First-principles data

Crystal & Symmetry & Theory & Remark & κ$_{e}$ (Wiedemann–Franz, 300 K) [W/m-K] & K/G & Longitudinal wave speed c$_{L}$ [km/s] & Transverse acoustic velocity [km/s] & Mean sound velocity v$_{m}$ [km/s] & Debye temperature θ$_{D}$ [K] & Theoretical minimum κ$_{L}$ [W/m-K] \\
\hline
Pd$_{2}$Cu$_{3}$ & C2/m & DFT-r2SCAN & metallic, and in good metals electrons carry most of the heat & 260 & 3.48 & 4.78 & 2.18 & 2.46 & 312 & 0.92 \\
ZrPdIn$_{5}$ & P4/mmm & DFT-r2SCAN & metallic, and in good metals electrons carry most of the heat & 19 & 3.25 & 3.78 & 1.77 & 1.99 & 211 & 0.52 \\